Calculated properties

compound, symmetry, method, result
Sr3PtAg3, C2/m, r2SCAN meta-GGA, states at the Fermi level per eV per atom of its element (Sr 4d) 0.48; states at the Fermi level per eV per atom of its element (Pt 5d) 0.17; states at the Fermi level per eV per atom of its element (Ag 4d) 0.029
RbSmP4O12, "C2/c, no. 15", r2SCAN meta-GGA, elastic constant (C11) 87.8 GPa; elastic constant (C12) 1.1 GPa; elastic constant (C13) 14.0 GPa; elastic constant (C22) 61.9 GPa; elastic constant (C23) 27.5 GPa; elastic constant (C33) 94.0 GPa
KNa2VF6 (potassium sodium vanadium fluoride), "P21/c, no. 14", r2SCAN+U, electron density of states mass 13 m_e; effective density of conduction states at 300 K 1.2e+21 per cm³; distance to the next conduction band of its spin 0.00 eV; distance to the conduction bottom of the other spin 1.24 eV; hole density of states mass 17 m_e; effective density of valence states at 300 K 1.8e+21 per cm³
Y4Zr3O12, P-1, r2SCAN meta-GGA, electron mass (at 3° from b) 3.2 m_e; electron mass (at 7° from c) 13 m_e; electron mass (at 4° from the normal to the bc plane) 32 m_e
olivine-type Ca2SiS4, -, r2SCAN meta-GGA, bulk over shear modulus 2.20; longitudinal sound speed 5.70 km/s; transverse sound speed 3.04 km/s; mean sound speed 3.39 km/s; Debye temperature 347 K; minimum lattice thermal conductivity 0.77 W/(m K)
Ba6Au2S (barium gold sulfide), "Pnnm, no. 58", r2SCAN meta-GGA, field gradient Vzz (S) -0.17 ×10²¹ V/m²; field gradient's asymmetry (S) 0.18; quadrupole coupling size (S) 0.292 MHz; highest NQR line (S) 0.147 MHz
Y2CoNi3P4 (yttrium cobalt nickel phosphide), "P-4m2, no. 115", r2SCAN meta-GGA, nearest neighbours (Ni–P) 2.24 Å; nearest neighbours (Co–P) 2.31 Å; nearest neighbours (Y–P) 2.99 Å
BaZrGe2O7, C2, r2SCAN shifted to the HSE06 gap, onset of direct absorption at 1 per μm 5.88 eV; computed onset above band gap 0.25 eV; onset of direct absorption at 10 per μm 6.43 eV; direct absorption at 589 nm 0.00 per μm; efficiency of an ideal solar cell 0.5 μm thick by direct absorption 0.0 %
YFe5B2 (yttrium iron boride), "Immm, no. 71", r2SCAN meta-GGA, interband ε2 (3 eV) 15; interband ε2 (5 eV) 7.2
intermetallic Ta6FeRu, "I4/mmm, no. 139", r2SCAN meta-GGA, states at Fermi level with spin-orbit coupling 0.47 per eV per atom; cohesive energy with spin-orbit coupling 7.14 eV/atom
MgPd4Sb, Cmmm, r2SCAN meta-GGA, elastic constant (C44) 64.7 GPa; elastic constant (C55) 1.7 GPa; elastic constant (C66) 67.4 GPa
Zn2SnSiP4, "I-4, no. 82", r2SCAN meta-GGA, computed band gap 1.47 eV
ScMoRh6, P4/mmm, r2SCAN meta-GGA, field gradient Vzz (Sc) 0.24 ×10²¹ V/m²; field gradient's asymmetry (Sc) 0.00; quadrupole coupling size (Sc) 1.27 MHz; highest NQR line (Sc) 0.273 MHz; field gradient Vzz (Mo) 0.14 ×10²¹ V/m²; field gradient's asymmetry (Mo) 0.00
Ba3ScMo2O9 (barium scandium molybdenum oxide), "Cm, no. 8", r2SCAN+U, distance to the next valence band of its spin 0.13 eV
Zr4NiC3 (zirconium nickel carbide), "P63/mmc, no. 194", r2SCAN meta-GGA, interband ε2 (0.5 eV) 38; interband ε2 (0.75 eV) 35; interband ε2 (1 eV) 25; interband ε2 (1.25 eV) 29; interband ε2 (1.5 eV) 33; interband ε2 (2 eV) 23
intermetallic SrMg6Ni6, "Immm, no. 71", r2SCAN meta-GGA, interband ε2 (3 eV) 15; interband ε2 (5 eV) 3.7